{"formula": "O_i near the a-HfO2/a-In2O3 interface", "case": "charge-dependent bonding (+2: 2 In + 1 O, -2: 4 In), 1.4 Å within a-In2O3 from interface 1", "xc": "r2SCAN", "remark": "one site in one model; a metastable level in HSE06; the glass itself may hold the carrier; not converged with the cell's size; the same calculation in HSE06 missed its lab check", "ε(-1/-2) − E_VBM, a-In2O3 [eV]": 0.52}